Formula  Space group  Method  Remark  Ratio of bulk to shear moduli (K/G)  Compressional wave velocity [km s⁻¹]  Transverse wave speed c_T [km s⁻¹]  Debye velocity [km s⁻¹]  Debye temperature θ_D [K]  κ_L,min [W/m-K]
YZrSe3  C2  r2SCAN+rVV10  metallic, and in good metals electrons carry most of the heat  1.57  4.36  2.56  2.84  287  0.61